| compound | case | theory | remark | result |
|---|---|---|---|---|
| CoCp(CO)2 adsorbed on bare bixbyite In2O3(111) | molecularly adsorbed at 0.56 per nm² | r2SCAN+rVV10 | - | net Bader charge on the adsorbate 0.06 e; vacuum level shift on adsorption -0.83 eV |
| Ru(C2H5)(CO)2 adsorbed on Ru(0001) | - | rev-vdW-DF2 | - | net Bader charge on the adsorbate -0.35 e; work function change on adsorption (one adsorbate per 1.02 nm²) -0.38 eV; highest harmonic wavenumber of the adsorbate 3071 cm-1 |
| atomic B adsorbed on Mo(111) | - | rev-vdW-DF2 | - | net Bader charge on the adsorbate -0.78 e; work function change on adsorption (one adsorbate per 1.2 nm²) 0.09 eV; highest harmonic wavenumber of the adsorbate 542 cm-1 |
| hexafluorobutadiene adsorbed on bare AlN(10-10) | coverage 1.08 per nm², intact | r2SCAN+rVV10 | at best metastable, as a reacted form is lower in r2SCAN+rVV10 | net Bader charge on the adsorbate -0.68 e; vacuum level shift on adsorption 0.40 eV |
| nitrogen adatom on a free-standing MoS2 monolayer | adsorbate surface density 0.72 × 10¹⁸ m⁻² | r2SCAN+rVV10 | - | net Bader charge on the adsorbate -1.03 e; vacuum level shift on adsorption 0.33 eV; magnitude of the adsorbate's Hirshfeld spin moment 0.64 μB |
| atomic Br adsorbed on hydroxylated α-Al2O3(0001), with 15.3 bridging OH per nm² | coverage 0.73 per nm² | r2SCAN+rVV10 | - | net Bader charge on the adsorbate -0.26 e; vacuum level shift on adsorption 0.55 eV; magnitude of the adsorbate's Hirshfeld spin moment 0.65 μB |
| O adatom on Al/Ni-terminated NiAl(110) | - | rev-vdW-DF2 | - | net Bader charge on the adsorbate -1.53 e; work function change on adsorption (one adsorbate per 0.94 nm²) 0.07 eV; highest harmonic wavenumber of the adsorbate 509 cm-1 |
| Pt(CH3)(CO)2 on the silicon-terminated PtSi(011) surface, Miller index referred to axes b < a < c | - | rev-vdW-DF2 | - | net Bader charge on the adsorbate -0.20 e; work function change on adsorption (one adsorbate per 1.58 nm²) -0.22 eV; highest harmonic wavenumber of the adsorbate 3078 cm-1 |
| CH3C(O)2CHC(CH3)O adsorbed on the Ir(211) surface | - | rev-vdW-DF2 | - | net Bader charge on the adsorbate -1.13 e; work function change on adsorption (one adsorbate per 1.09 nm²) -0.40 eV; highest harmonic wavenumber of the adsorbate 3049 cm-1 |
| TiCl4 on an otherwise clean Ni(100) surface | molecularly adsorbed at 1.04 per nm² | r2SCAN+rVV10 | - | net Bader charge on the adsorbate -0.84 e; work function change on adsorption -0.40 eV; magnitude of the adsorbate's Hirshfeld spin moment 0.12 μB |
| CH3CHC(O)CHCHCHC adsorbed on Rh(111) | - | rev-vdW-DF2 | - | net Bader charge on the adsorbate -0.71 e; work function change on adsorption (one adsorbate per 1.01 nm²) -0.79 eV; highest harmonic wavenumber of the adsorbate 3037 cm-1 |
| acac adsorbed on Al/Co-terminated CoAl(110) | acac: acetylacetonate | rev-vdW-DF2 | - | net Bader charge on the adsorbate -1.84 e; work function change on adsorption (one adsorbate per 0.91 nm²) -0.86 eV; highest harmonic wavenumber of the adsorbate 3031 cm-1 |